the Σ7 (0001) twist grain boundary in hcp Ti was studied in r²SCAN (remark: not checked against measurements), where its bulk cleavage energy on the grain boundary planes equals 3.95 J/m2.